Calculated properties

amorphous InGaZnO4, O atom (neighbours Zn at 1.85 Å (which has 4 O), In at 2.01 Å (5 O), In at 2.08 Å (5 O)), defect-free, quenched sample 4, 1 eV broadening, energy scale calibrated to ZnO's measured peak by r²SCAN with a full core hole (remark: such values missed their lab check; a learned potential made the glass) → X-ray absorption onset E_onset at the O K edge (0.25 Mb criterion) 531.55 eV, O K-edge XAS intensity-weighted average energy (IWAE, 528–548 eV) 538.83 eV, position of the 1st of 3 absorption peaks at the O K edge 534.5 eV, absorption peak position E_peak at the O K edge (peak 2 of 3) 537.7 eV, O K-edge XAS peak energy E_peak (3rd of 3) 541.8 eV
amorphous InGaZnO_x (In/Ga/Zn molar ratio 3/1/1), O atom (neighbours Ga at 1.87 Å (which has 4 O), In at 2.20 Å (5 O), In at 2.26 Å (3 O), In at 2.43 Å (6 O); 3.08 Å from the defect) at an O vacancy (charge 0; the missing O was bonded to 2 In and 1 Zn; nearest metals In at 1.3 Å, In at 2.2 Å, Zn at 2.8 Å, Ga at 3.2 Å and In at 3.5 Å), smeared by 1 eV, energy axis anchored to the peak position measured for ZnO by r²SCAN with half a core hole (remark: such values missed their lab check; a learned potential made the glass; includes a lasting rearrangement of the glass) → X-ray absorption onset E_onset at the O K edge (0.25 Mb criterion) 531.63 eV, O K-edge XAS intensity-weighted average energy (IWAE, 528–548 eV) 538.11 eV, position of the 1st of 3 absorption peaks at the O K edge 534.2 eV, absorption peak position E_peak at the O K edge (peak 2 of 3) 536.3 eV, O K-edge XAS peak energy E_peak (3rd of 3) 542.2 eV
amorphous InGaZnO_x (In/Ga/Zn molar ratio 4/1/1), O atom (neighbours Zn at 2.00 Å (which has 4 O), In at 2.11 Å (5 O), In at 2.36 Å (5 O), In at 2.41 Å (5 O)), sample 3, generated by quenching, no defect introduced, smeared by 1 eV, energy axis anchored to the peak position measured for ZnO by r²SCAN with a full core hole (remark: such values missed their lab check; a learned potential made the glass) → X-ray absorption onset E_onset at the O K edge (0.25 Mb criterion) 531.37 eV, O K-edge XAS intensity-weighted average energy (IWAE, 528–548 eV) 538.07 eV, position of the 1st of 2 absorption peaks at the O K edge 533.3 eV, absorption peak position E_peak at the O K edge (peak 2 of 2) 538.0 eV
amorphous InGaZnO_x (In/Ga/Zn molar ratio 1/2/1), O atom (neighbours Zn at 1.93 Å (which has 4 O), Zn at 1.94 Å (4 O), Zn at 2.01 Å (4 O), Ga at 2.02 Å (5 O)), sample 4, generated by quenching, no defect introduced, smeared by 1 eV, energy axis anchored to the peak position measured for ZnO by r²SCAN with a full core hole (remark: such values missed their lab check; a learned potential made the glass) → X-ray absorption onset E_onset at the O K edge (0.25 Mb criterion) 532.60 eV, O K-edge XAS intensity-weighted average energy (IWAE, 528–548 eV) 538.83 eV, position of the 1st of 3 absorption peaks at the O K edge 534.7 eV, absorption peak position E_peak at the O K edge (peak 2 of 3) 536.8 eV, O K-edge XAS peak energy E_peak (3rd of 3) 542.9 eV